* Ti4Co3Cu (space group Pmmm): PBEsol+DMFT computed band gap 0.00 eV